We ran r2SCAN meta-GGA on PtCoGeSi (space group #4) (remark: doubtful: it includes the strain energy of another functional's geometry) and found that its E_form is -0.21 eV atom⁻¹. We ran optB88-vdW on SnPtS2Se2 (space group P3m1) (remark: doubtful: it includes the strain energy of another functional's geometry) and found that its E_form is -0.37 eV atom⁻¹.